Calculated properties

## In2AlGaO6 (R3), Zn on the In site (ZnIn) (site 2 of 2), 12.5% Zn-doped
LDA results
remark: doubtful: a missing or small moment may come from starting with too little spin, or none
net spin moment of the cell: 0.000 μB
largest spin moment on one atom: 0.000 μB

## GaAl2N3 (P-3m1), neutral Al-on-N antisite (next to 6 Al), 24-atom cell
GGA-PBEsol results
remark: doubtful: the moment doesn't fit the electron count, so bands are partly filled on this k-mesh
net spin moment of the cell: 0.625 μB
largest spin moment on one atom: 0.092 μB

## HfSn2S5Se (P3m1), P on the Se site (PSe), on 1 of 4 sublattice sites
r2SCAN+D3(BJ) results
remark: doubtful: the moment doesn't fit the electron count, so bands are partly filled on this k-mesh
net spin moment of the cell: 0.778 μB
largest spin moment on one atom: 0.240 μB

## BN (I-4m2), neutral B vacancy (VB), -2% biaxial strain in the (001) plane, 32-atom supercell
r²SCAN results
net spin moment of the cell: 3 μB
largest spin moment on one atom: 0.260 μB

## In6PAs5 (P1), neutral As vacancy (VAs) (site 2 of 5), 24-site supercell
LDA results
remark: doubtful: the moment doesn't fit the electron count, so bands are partly filled on this k-mesh
net spin moment of the cell: 0.552 μB
largest spin moment on one atom: 0.121 μB

## MgZnW2O8 (P2), Cl on the O site (ClO) (site 3 of 4), on 1 of 16 sublattice sites
GGA-PBEsol results
net spin moment of the cell: 1 μB
largest spin moment on one atom: 0.593 μB

## SiC (Amm2), V substituting for Si (next to 4 C), under +3% of biaxial strain in the (001) plane (on the ordered crystal's own axes), 1 in 16
GGA-PBEsol results
net spin moment of the cell: 1 μB
largest spin moment on one atom: 0.923 μB

## WMoSe2S2 (P3m1), Bi on the Se site (BiSe) (next to 3 W), on 1 of 8 sublattice sites
r²SCAN results
remark: doubtful: the moment doesn't fit the electron count, so bands are partly filled on this k-mesh
net spin moment of the cell: 0.872 μB
largest spin moment on one atom: 0.130 μB

## willemite-II Si3N4 (I-43d), O on the N site (ON), on 1 of 16 sublattice sites
PBEsol+D3(BJ) results
remark: doubtful
net spin moment of the cell: 0.252 μB
largest spin moment on one atom: 0.027 μB

## PbZnSSe (P3m1), Bi substituting for Pb (4-fold site), 1 in 8
r²SCAN results
remark: doubtful: the moment doesn't fit the electron count, so bands are partly filled on this k-mesh
net spin moment of the cell: 0.556 μB
largest spin moment on one atom: 0.064 μB

## InCl (Cmcm), neutral H interstitial defect (H_i), 24-site supercell
GGA-PBE results
net spin moment of the cell: 0.951 μB
largest spin moment on one atom: 0.205 μB

## ZnSiN2 (R3m), Ga on the Zn site (GaZn), on 1 of 7 sublattice sites
PBEsol+D3 results
remark: doubtful
net spin moment of the cell: 0.272 μB
largest spin moment on one atom: 0.024 μB

## CaCu2SnSe4 (I-4), Co on the Cu site (CoCu) (site 1 of 2), on 1 of 8 sublattice sites
GGA-PBEsol results
net spin moment of the cell: 2.076 μB
largest spin moment on one atom: 1.729 μB

## InGa3Al2N6 (P-4m2), Cd on the In site (CdIn), on 1 of 4 sublattice sites
GGA-PBEsol results
remark: doubtful
net spin moment of the cell: 0.335 μB
largest spin moment on one atom: 0.057 μB

## GeSi2O6 (C2), In on the Ge site (InGe), on 1 of 4 sublattice sites
LDA results
net spin moment of the cell: 1 μB
largest spin moment on one atom: 0.109 μB

## K2O6BrCl (R3m), Se on the Cl site (SeCl), on 1 of 4 sublattice sites
LDA results
net spin moment of the cell: 1 μB
largest spin moment on one atom: 0.264 μB